Computed values

crystal & space group & case & functional & result \\
\hline
MgY$_{4}$Zn$_{2}$Al & R$\bar{3}$m, rhombohedral & - & hybrid DFT (HSE06) & density of states within about 0.2 eV of the Fermi level 0.643 states/eV per atom \\
CaCu2Sn2 & C2/m & -1.5% uniaxial strain along [001], other dimensions held & r2SCAN+D3(BJ) & density of states within about 0.2 eV of the Fermi level 0.351 states/eV per atom; energy relative to the unstrained cell 2.093 meV/atom; uniaxial stress, positive in tension -2.176 GPa \\
NiAgZn$_{5}$ & P4/mmm, tetragonal & - & DFT (LDA) & density of states within about 0.2 eV of the Fermi level 0.362 states/eV per atom \\
ZrRu$_{3}$C & Pm$\bar{3}$m, cubic & - & hybrid DFT (HSE06) & density of states within about 0.2 eV of the Fermi level 0.203 states/eV per atom \\
Mn2FeAl & P4/mmm & on the lattice of Mn2FeGa & DFT-PBEsol & density of states within about 0.2 eV of the Fermi level 0.809 states/eV per atom; mean Fermi velocity 2.611 10⁵ m/s; spin polarisation near the Fermi level 12.63 %; largest spin moment on one atom 1.885 μB \\
Sc4AsSe3 & Cmmm & +1% biaxial strain in the (001) plane & vdW-DF2 & density of states within about 0.2 eV of the Fermi level 0.641 states/eV per atom; energy relative to the unstrained cell 1.549 meV/atom; mean in-plane stress, positive in tension 1.242 GPa \\
HfTiCN & R3m, rhombohedral & at 7.5 GPa & hybrid DFT (HSE06) & density of states within about 0.2 eV of the Fermi level 0.222 states/eV per atom; mean Fermi velocity 8.637 10⁵ m/s \\
Hf$_{5}$Te & C2/m, monoclinic & - & GAM & density of states within about 0.2 eV of the Fermi level 0.926 states/eV per atom \\
CaRu$_{2}$GeAs & I4mm, tetragonal & (100) in-plane biaxial strain of +1% & rVV10 & density of states within about 0.2 eV of the Fermi level 0.586 states/eV per atom; energy relative to the unstrained cell 1.930 meV/atom; mean in-plane stress, positive in tension 1.607 GPa \\
HfTiSe$_{2}$Te$_{2}$ & Pm, monoclinic & (100) in-plane biaxial strain of +1.5% & vdW-DF-C09 & density of states within about 0.2 eV of the Fermi level 0.316 states/eV per atom; energy relative to the unstrained cell 3.583 meV/atom; mean in-plane stress, positive in tension 1.666 GPa \\
Ti$_{2}$ZnSn & P4/mmm, tetragonal & using the Ti$_{2}$ZnAl cell parameters & DFT (LDA) & density of states within about 0.2 eV of the Fermi level 0.809 states/eV per atom; mean Fermi velocity 3.192 10⁵ m/s \\
TaMo$_{7}$ & Im$\bar{3}$m, cubic & - & DFT (LDA) & density of states within about 0.2 eV of the Fermi level 0.602 states/eV per atom \\
PdFeOTe & P4/nmm & - & LDA+U & density of states within about 0.2 eV of the Fermi level 0.467 states/eV per atom; spin polarisation near the Fermi level -1.54 %; largest spin moment on one atom 3.720 μB \\
ZrSe & P$\bar{6}$m2, hexagonal & using the ZrTe cell parameters & TM & density of states within about 0.2 eV of the Fermi level 0.132 states/eV per atom \\
Ta$_{2}$MoIr & Fm$\bar{3}$m, cubic & using the Ta$_{2}$NbIr cell parameters & mBEEF & density of states within about 0.2 eV of the Fermi level 0.714 states/eV per atom; mean Fermi velocity 4.416 10⁵ m/s \\
MoWO$_{5}$ & I4mm, tetragonal & - & DFT-PBEsol & density of states within about 0.2 eV of the Fermi level 0.399 states/eV per atom; shear modulus (Hill average) 51.18 GPa; Young's modulus (Hill average) 138.3 GPa; elastic constant C11 311.1 GPa; elastic constant C12 180.1 GPa; elastic constant C13 108.3 GPa \\
Sr$_{2}$Au & Pnnm, orthorhombic & (010) in-plane biaxial strain of +1.2% & hybrid DFT (HSE06) & density of states within about 0.2 eV of the Fermi level 0.553 states/eV per atom; energy relative to the unstrained cell 0.928 meV/atom; mean in-plane stress, positive in tension 0.329 GPa \\
ScGa$_{2}$ & P6/mmm, hexagonal & - & DFT (LDA) & density of states within about 0.2 eV of the Fermi level 0.384 states/eV per atom; mean Fermi velocity 5.694 10⁵ m/s \\
YHfInAl & P4mm, tetragonal & - & r2SCAN+SOC & density of states within about 0.2 eV of the Fermi level 0.822 states/eV per atom \\
In$_{5}$PBi$_{2}$Sb$_{2}$ & C2/m, monoclinic & - & DFT (r2SCAN) & density of states within about 0.2 eV of the Fermi level 0.384 states/eV per atom \\
TiAu5 & Cmmm & - & DFT-PBEsol & density of states within about 0.2 eV of the Fermi level 0.752 states/eV per atom; spin polarisation near the Fermi level 26.33 %; shear modulus (Hill average) 31.96 GPa; Young's modulus (Hill average) 90.22 GPa; largest spin moment on one atom 0.417 μB; Poisson's ratio (Hill average) 0.411 \\
MoSi2-type Ti$_{2}$Pd & I4/mmm, tetragonal & (110) in-plane biaxial strain of +0.75% & DFT (r2SCAN) & density of states within about 0.2 eV of the Fermi level 0.595 states/eV per atom; mean Fermi velocity 4.383 10⁵ m/s; energy relative to the unstrained cell 1.265 meV/atom; mean in-plane stress, positive in tension 1.661 GPa \\
VS2 & R-3m & +0.8% biaxial strain in the (0001) plane & HSE06+D3(BJ) & density of states within about 0.2 eV of the Fermi level 0.058 states/eV per atom; spin polarisation near the Fermi level -99.91 %; largest spin moment on one atom 1.083 μB; energy relative to the unstrained cell 19.30 meV/atom; mean in-plane stress, positive in tension -5.817 GPa \\
Ge8SiC & Imm2 & -1.2% biaxial strain in the (001) plane & DFT (r2SCAN) & density of states within about 0.2 eV of the Fermi level 0.049 states/eV per atom; energy relative to the unstrained cell 3.062 meV/atom; mean in-plane stress, positive in tension -2.056 GPa \\
NiSn & P6$_{3}$/mmc, hexagonal & - & DFT (r2SCAN) & density of states within about 0.2 eV of the Fermi level 0.501 states/eV per atom; mean Fermi velocity 7.240 10⁵ m/s \\
TaNiSi & F$\bar{4}$3m, cubic & - & vdW-DF3-opt1 & density of states within about 0.2 eV of the Fermi level 0.760 states/eV per atom; mean Fermi velocity 3.720 10⁵ m/s \\
FeCo$_{4}$Ge$_{3}$ & P4/mmm, tetragonal & - & DFT (r2SCAN) & density of states within about 0.2 eV of the Fermi level 0.289 states/eV per atom; spin polarisation near the Fermi level 15.57 %; largest spin moment on one atom 3.179 μB \\
Hf$_{2}$NiAu & P4mm, tetragonal & - & hybrid DFT (HSE06) & density of states within about 0.2 eV of the Fermi level 0.466 states/eV per atom; mean Fermi velocity 5.003 10⁵ m/s \\
Mg$_{2}$Pb$_{3}$ & R$\bar{3}$m, rhombohedral & strained +1.2% in shear between [0001] and [11$\bar{2}$0] & DFT (LDA) & density of states within about 0.2 eV of the Fermi level 0.473 states/eV per atom; energy relative to the unstrained cell -0.279 meV/atom; shear stress -0.077 GPa \\
Ti$_{3}$S$_{2}$Se$_{4}$ & P3m1, trigonal & - & r2SCAN+D3(BJ) & density of states within about 0.2 eV of the Fermi level 0.199 states/eV per atom \\
TiCu2Ga & Fm-3m & on the lattice of TiCu2Al & DFT-PBEsol & density of states within about 0.2 eV of the Fermi level 0.414 states/eV per atom; mean Fermi velocity 5.007 10⁵ m/s; Drude plasma energy (mean over directions) 4.712 eV; resistivity times mean free path, ρλ (mean over directions) 11.49 10⁻¹⁶ Ω m² \\
MgTiCu$_{4}$ & F$\bar{4}$3m, cubic & - & DFT (r2SCAN) & density of states within about 0.2 eV of the Fermi level 0.520 states/eV per atom; Drude plasma energy (mean over directions) 2.712 eV; resistivity times mean free path, ρλ (mean over directions) 21.26 10⁻¹⁶ Ω m² \\